Simulation summary

When SnNaI3 (Imm2, No. 44) (gap: HSE06) is calculated with the Bethe-Salpeter equation (on r²SCAN's bands), the first bright exciton energy above S1 is 0.000 meV.